Computed values

HSE06, on the structure from r2SCAN+U predicts that Mn5 O12 V4 [C2/c] has an optical permittivity ε_opt of 5.15.